Formula & Symmetry & Functional & Remark & Result \\
\hline
cubic thallium cadmium vanadium fluoride Tl2CdVF6 & Fm-3m & HSE06 & - & computed smallest direct band-gap energy E$_g$,dir 1.53 eV \\
Bi$_3$Mn$_4$O$_{15}$N & P312, trigonal & HSE06 & - & computed smallest direct band-gap energy E$_g$,dir 2.37 eV; computed energy gap including spin-orbit interaction 2.25 eV \\
Fr$_3$GeS$_3$ & C2/m, monoclinic & r2SCAN+rVV10 & - & computed smallest direct band-gap energy E$_g$,dir 2.47 eV; computed energy gap including spin-orbit interaction 2.28 eV; computed SOC-corrected minimum direct gap 2.46 eV \\
CuRb$_2$I$_2$Cl$_2$ & Cmce, orthorhombic & r2SCAN+U+rVV10 & - & computed smallest direct band-gap energy E$_g$,dir 0.99 eV; computed energy gap including spin-orbit interaction 0.86 eV \\
Ag3InGa8Se14 & Cm & HSE06 & - & computed smallest direct band-gap energy E$_g$,dir 2.62 eV; computed energy gap including spin-orbit interaction 2.48 eV \\
CmH$_2$Br & R$\bar{3}$m, rhombohedral & HSE06 & - & computed smallest direct band-gap energy E$_g$,dir 3.05 eV; computed energy gap including spin-orbit interaction 2.57 eV \\
NiS$_2$ & Pnnm, orthorhombic & HSE06 & - & computed smallest direct band-gap energy E$_g$,dir 2.06 eV \\
Y2CuInS4 & Cmcm & HSE06 & - & computed smallest direct band-gap energy E$_g$,dir 1.80 eV; computed energy gap including spin-orbit interaction 1.35 eV \\
ZrAg$_2$Te$_3$ & C2/m, monoclinic & r2SCAN+rVV10 & - & computed smallest direct band-gap energy E$_g$,dir 0.69 eV; computed energy gap including spin-orbit interaction 0.47 eV \\
γ-CaCl$_2$·4H$_2$O & - & HSE06 & - & computed smallest direct band-gap energy E$_g$,dir 7.00 eV; computed energy gap including spin-orbit interaction 6.94 eV \\
ZrFeCsSe$_3$ & P2$_1$/m, monoclinic & r2SCAN+rVV10 & - & computed smallest direct band-gap energy E$_g$,dir 0.34 eV \\
Ti$_3$La$_6$S$_{14}$ & P3, trigonal & HSE06 & - & computed smallest direct band-gap energy E$_g$,dir 1.10 eV \\
FeNb3(PO4)6 & R3 & HSE06 & - & computed smallest direct band-gap energy E$_g$,dir 4.45 eV \\
MnVO$_5$P & P$\bar{1}$, triclinic & r2SCAN+U & - & computed smallest direct band-gap energy E$_g$,dir 1.60 eV \\
Au$_3$RbS$_2$ & P$\bar{3}$m1, trigonal & HSE06 & - & computed smallest direct band-gap energy E$_g$,dir 2.72 eV; computed energy gap including spin-orbit interaction 2.10 eV; computed SOC-corrected minimum direct gap 2.38 eV \\
SnBe$_2$K$_2$F$_8$ & R$\bar{3}$m, rhombohedral & r²SCAN & - & computed smallest direct band-gap energy E$_g$,dir 5.11 eV; computed energy gap including spin-orbit interaction 4.96 eV \\
PuUTl$_2$Br$_8$ & P2/m, monoclinic & HSE06 & - & computed smallest direct band-gap energy E$_g$,dir 1.67 eV \\
LiNa$_2$Sb & P6$_3$/mmc, hexagonal & r2SCAN+rVV10 & - & computed smallest direct band-gap energy E$_g$,dir 1.28 eV; computed energy gap including spin-orbit interaction 1.10 eV \\
Al$_2$LiRbCl$_8$ & R$\bar{3}$, rhombohedral & HSE06 & - & computed smallest direct band-gap energy E$_g$,dir 7.08 eV; computed energy gap including spin-orbit interaction 7.03 eV \\
K3SmAc2Te6 & C2/m & r2SCAN+rVV10 & 4f levels left out & computed smallest direct band-gap energy E$_g$,dir 2.05 eV; computed energy gap including spin-orbit interaction 1.64 eV; computed SOC-corrected minimum direct gap 1.78 eV \\
Rb$_6$O$_2$Se & C2/m, monoclinic & HSE06 & - & computed smallest direct band-gap energy E$_g$,dir 1.48 eV; computed energy gap including spin-orbit interaction 1.44 eV \\
AgBaSF & P4/nmm, tetragonal & HSE06 & - & computed smallest direct band-gap energy E$_g$,dir 2.52 eV; computed energy gap including spin-orbit interaction 2.52 eV \\
CdBiF$_6$ & P$\bar{3}$1c, trigonal & HSE06 & - & computed smallest direct band-gap energy E$_g$,dir 1.05 eV; computed energy gap including spin-orbit interaction 0.93 eV \\
C$_4$H$_{10}$N$_4$O$_6$ & P2$_1$/c, monoclinic & r2SCAN+rVV10 & - & computed smallest direct band-gap energy E$_g$,dir 3.73 eV \\
VCrGa & I4mm & HSE06 & - & computed smallest direct band-gap energy E$_g$,dir 1.62 eV \\
PrSeF & P4/nmm, tetragonal & HSE06 & 4f levels left out & computed smallest direct band-gap energy E$_g$,dir 1.76 eV \\
Cu$_2$Ti$_3$NbP$_6$O$_{24}$ & R3, rhombohedral & r2SCAN+U & - & computed smallest direct band-gap energy E$_g$,dir 0.53 eV \\
C$_4$H$_3$CuI$_2$N$_2$ & P2$_1$/c, monoclinic & HSE06 & - & computed smallest direct band-gap energy E$_g$,dir 2.05 eV; computed energy gap including spin-orbit interaction 1.77 eV; computed SOC-corrected minimum direct gap 1.93 eV \\
Sr5Cr2N6 & C2/c & HSE06 & - & computed smallest direct band-gap energy E$_g$,dir 1.43 eV \\
CaCrO3 & Pnma & HSE06 & - & computed smallest direct band-gap energy E$_g$,dir 2.34 eV \\
Ta$_2$O$_{14}$S$_3$ & Pna2$_1$, orthorhombic & r²SCAN & - & computed smallest direct band-gap energy E$_g$,dir 4.35 eV; computed energy gap including spin-orbit interaction 4.31 eV \\
LiBiMnF6 & P-31c & HSE06 & - & computed smallest direct band-gap energy E$_g$,dir 5.07 eV; computed energy gap including spin-orbit interaction 3.91 eV \\